[PBEsol] SrCaNi2H6 [Fm-3m]: shear modulus = 55 GPa, Young's modulus = 139 GPa